Computed values

RPBE-D3//r²SCAN+rVV10 gives CF$_{3}$COOH adsorbate on Si(111) with a complete Si–H termination layer (molecular adsorption, coverage 0.87 nm⁻²) (remark: not checked against measurements; at best metastable, as a reacted form is lower in r2SCAN+rVV10) an E$_{slab}$+ads − E$_{slab}$ − E$_{ads}$,free of -0.21 eV.
HSE06-D3//r²SCAN+rVV10 gives tricarbonyl(1,3-cyclohexadiene)ruthenium adsorbed on β-Si3N4(0001) with 6.0 NH2 and 6.0 NH per nm² (molecular adsorption, coverage 0.67 nm⁻²) (remark: not checked against measurements) an E$_{slab}$+ads − E$_{slab}$ − E$_{ads}$,free of -0.68 eV.
ωB97M-V//r²SCAN+rVV10 predicts that Si$_{2}$Cl$_{6}$ on am-HfO$_{2}$ with a surface OH concentration of 6.7×10¹⁴ cm⁻² (molecular adsorption, coverage 0.84 nm⁻²) (remark: not checked against measurements; one small patch, and a learned potential made the glass; at best metastable, as a reacted form is lower in r2SCAN+rVV10) has an E$_{slab}$+ads − E$_{slab}$ − E$_{ads}$,free of -1.83 eV.
r²SCAN+rVV10 predicts that adsorbed TMA on clean platinum (111) (molecular adsorption, coverage 0.94 nm⁻²) (remark: this method missed its lab check; counts from the monomer, though the vapour can be largely dimers; at best metastable, as a reacted form is lower in r2SCAN+rVV10) has an E$_{slab}$+ads − E$_{slab}$ − E$_{ads}$,free of -0.69 eV.
r²SCAN+rVV10//rev-vdW-DF2 gives CH$_{3}$F adsorbed on the Ir(211) surface (remark: the same calculation in rev-vdW-DF2 missed its lab check) a chemisorption or physisorption energy (negative if bound) of -0.49 eV and a formation energy relative to CH$_{4}$(g), HF(g) and H$_{2}$(g) of 0.71 eV.
rev-vdW-DF2 predicts that EtSH adsorbed on Ru(0001), with a full layer of H in fcc hollows (molecular adsorption, coverage 0.99 nm⁻²) (remark: not checked against measurements) has an E$_{slab}$+ads − E$_{slab}$ − E$_{ads}$,free of -0.40 eV.
HSE06-D3//r²SCAN+rVV10 gives Hf(NEt2)4 adsorbed on amorphous SiO2 with 4.1 F per nm² (molecular adsorption, coverage 0.69 nm⁻²) (remark: not checked against measurements; one small patch, and a learned potential made the glass; the surface is metastable, as it has a lower form) an E$_{slab}$+ads − E$_{slab}$ − E$_{ads}$,free of -1.35 eV.
ωB97M-V//r²SCAN+rVV10 predicts that acetylacetone (enol) adsorbed on Si0.5Ge0.5(100), with OH on each dimer's Si and H on its Ge, on alternate sides of the row (molecular adsorption, coverage 0.82 nm⁻²) (remark: not checked against measurements; one random arrangement of the alloy; at best metastable, as a reacted form is lower in r2SCAN+rVV10) has an E$_{slab}$+ads − E$_{slab}$ − E$_{ads}$,free of -0.88 eV.
r²SCAN+rVV10 gives SiH3(NEt2) adsorbed on bare NiAl(110) (molecular adsorption, coverage 1.08 nm⁻²) (remark: this method missed its lab check) an E$_{slab}$+ads − E$_{slab}$ − E$_{ads}$,free of -2.01 eV.
ωB97M-V//r²SCAN+rVV10 predicts that PH$_{3}$ on the fully Si–OH terminated 4H-SiC(0001) surface (molecular adsorption, coverage 1.02 nm⁻²) (remark: not checked against measurements; an idealized termination) has an E$_{slab}$+ads − E$_{slab}$ − E$_{ads}$,free of -0.22 eV.
HSE06-D3//r²SCAN+rVV10 predicts that Ti(NEtMe)4 adsorbed on hydroxylated α-Al2O3(0001), with 15.3 bridging OH per nm² (molecular adsorption, coverage 0.73 nm⁻²) (remark: not checked against measurements) has an E$_{slab}$+ads − E$_{slab}$ − E$_{ads}$,free of -1.15 eV.
RPA+rSE@PBEsol//r²SCAN+rVV10 gives NH$_{3}$ on a fluorinated rutile SnO$_{2}$(110) slab with 4.7 terminal and 4.7 bridging F per square nanometre (molecular adsorption, coverage 0.78 nm⁻²) (remark: not checked against measurements; depends on the slab's thickness) an E$_{slab}$+ads − E$_{slab}$ − E$_{ads}$,free of -1.19 eV.
r²SCAN+rVV10 gives SiH$_{4}$/diamond(100)-2×1 (bare, symmetric dimers) (molecular adsorption, coverage 0.99 nm⁻²) (remark: this method missed its lab check; a lower magnetic state wasn't used; at best metastable, as a reacted form is lower in r2SCAN+rVV10) an E$_{slab}$+ads − E$_{slab}$ − E$_{ads}$,free of -0.26 eV.
optB88-vdW//rev-vdW-DF2 gives H$_{2}$ on (CH$_{3}$)$_{3}$CN-precovered Mo(110) (2.9 (CH$_{3}$)$_{3}$CN/nm²) (supercell area of 1.75 nm²) (remark: the same calculation in rev-vdW-DF2 missed its lab check on clean surfaces; an adsorbed state may be short-lived; it may split as it lands) a chemisorption or physisorption energy (negative if bound) of -0.33 eV.
ωB97M-V//r²SCAN+rVV10 predicts that GaCl$_{3}$ on hydroxylated β-Ga$_{2}$O$_{3}$(010) carrying 5.8 on-top and 5.8 bridging OH groups per square nanometre (molecular adsorption, coverage 0.73 nm⁻²) (remark: not checked against measurements; counts from the monomer, though the vapour can be largely dimers) has an E$_{slab}$+ads − E$_{slab}$ − E$_{ads}$,free of -1.93 eV.
ωB97M-V//r²SCAN+rVV10 gives TiCl$_{4}$ adsorbed on Ge(100)-(2×1) with one OH and one H per dimer, all OH on the same side of the row (molecular adsorption, coverage 0.78 nm⁻²) (remark: not checked against measurements) an E$_{slab}$+ads − E$_{slab}$ − E$_{ads}$,free of -1.27 eV.